Computed values

Calculations on the HfI4·(CH3)3CNH2 adduct preceding gas-phase protolysis to Hf((CH3)3CNH)I3 and HI (singlet) with PW6B95-D3(BJ)//ωB97X-D3(BJ) (remark: not checked against measurements) yield a ΔH(298 K) relative to separated reactants of -88.6 kJ mol⁻¹.

Calculations on Cl on O's site next to La on Zr's site in monoclinic ZrO2 (P21/c) (charge +1, spin 1/2, on the O site with 3 Zr at a mean 2.09 Å, about C1 symmetry, nucleus: La with 6 O at 2.25 to 2.46 Å and 1 Cl at 2.84 Å, part of the defect, 3.75 Å from the atom with the most spin) with DD-PBE0 on HSE06 geometries (remark: this charge is never the stable one; the isotropic part lacks core polarization) yield an isotropic HFCC for lanthanum-139 of -0.77 MHz and a ¹³⁹La dipolar hyperfine term A_dip (A∥ = A_iso + 2A_dip) of -0.29 MHz.

Calculations on an N atom (in C11H24N3Zr; bonded to H, 2 C and Zr; donating an H bond to O) of reacted ZrCp(NMe2)3 (turned into C11H24N3Zr (with H from the slab, on Hf and O)) on hydroxylated monoclinic HfO2(001), with 7.6 bridging OH per nm² (coverage 0.95 per nm²) with r2SCAN ΔSCF on r2SCAN+rVV10 geometries (remark: its lab check passed, but had no case like this; other products may be lower) yield a N 1s binding energy (referenced to the vacuum level of the adsorbate-free surface, calibrated to one measured line) of 405.13 eV.

Calculations on substitutional Si on the W site in amorphous W39Si23N38 (mean over sites) with r²SCAN (remark: a learned potential made the glass) yield an atoms-in-molecules (AIM) charge on Si of 0.83 e, a V_Bader(Si) of 11.8 Å³, a m_Si of 0 μB and a nearest-neighbour distance from Si of 1.81 Å.